compound & symmetry & method & result \\
\hline
NaAgAl & Cmcm & r²SCAN & signed spin polarisation of the current (majority +, minority −) 0.0 % \\
YNbCo2Ge2Si2 & Pmma & r²SCAN & signed spin polarisation of the current (majority +, minority −) 0.0 %; ω_p,min over all directions 1.96 eV; largest plasma energy ħω_p along any direction 4.04 eV; ρλ figure of merit 19.6 10⁻¹⁶ Ω m²; minimum ρλ over the transport axes 14.8 10⁻¹⁶ Ω m²; ρλ along the worst axis 56.8 10⁻¹⁶ Ω m² \\
Rh2GaAl & P4/mmm & r²SCAN & signed spin polarisation of the current (majority +, minority −) 0.0 % \\
CaMnNiGe2 & P4/nmm & r²SCAN & signed spin polarisation of the current (majority +, minority −) 0.0 %; ω_p,min over all directions 2.33 eV; largest plasma energy ħω_p along any direction 3.70 eV; ρλ figure of merit 19.4 10⁻¹⁶ Ω m²; minimum ρλ over the transport axes 15.6 10⁻¹⁶ Ω m²; ρλ along the worst axis 37.0 10⁻¹⁶ Ω m² \\
BaPtAs & P213 & r²SCAN & signed spin polarisation of the current (majority +, minority −) 0.0 % \\
Nb9Pd & Cmmm & r²SCAN+rVV10 & signed spin polarisation of the current (majority +, minority −) 0.0 %; rms Fermi velocity 4.91 10⁵ m/s; ω_p,min over all directions 4.27 eV; ρλ figure of merit 6.6 10⁻¹⁶ Ω m²; minimum ρλ over the transport axes 4.3 10⁻¹⁶ Ω m²; ρλ along the worst axis 13.5 10⁻¹⁶ Ω m² \\
Rb2BaAu3Sb3 & P6_3/mcm & r²SCAN+rVV10 & signed spin polarisation of the current (majority +, minority −) 0.0 %; rms Fermi velocity 5.77 10⁵ m/s; ω_p,min over all directions 0.46 eV; ρλ figure of merit 27.6 10⁻¹⁶ Ω m²; minimum ρλ over the transport axes 18.8 10⁻¹⁶ Ω m²; ρλ along the worst axis 436.8 10⁻¹⁶ Ω m² \\
Sc6Nb2C5 & R-3m & r²SCAN+rVV10 & signed spin polarisation of the current (majority +, minority −) 0.0 %; rms Fermi velocity 3.85 10⁵ m/s; ω_p,min over all directions 0.62 eV; ρλ figure of merit 20.2 10⁻¹⁶ Ω m²; minimum ρλ over the transport axes 13.6 10⁻¹⁶ Ω m²; ρλ along the worst axis 521.7 10⁻¹⁶ Ω m² \\